{"compound": "SnK3Te3", "space_group": "C2/m, monoclinic", "method": "r²SCAN+rVV10", "shear modulus [GPa]": 8, "E [GPa]": 22}
{"compound": "FeTa4SiB2", "space_group": "I4/mcm, tetragonal", "method": "r2SCAN meta-GGA", "shear modulus [GPa]": 168, "E [GPa]": 413}
{"compound": "GeRuO4", "space_group": "Cmmm", "method": "r2SCAN meta-GGA", "shear modulus [GPa]": 132, "E [GPa]": 340}
{"compound": "PbW6Ta13", "space_group": "P4/mmm, tetragonal", "method": "r²SCAN+rVV10", "shear modulus [GPa]": 64, "E [GPa]": 175}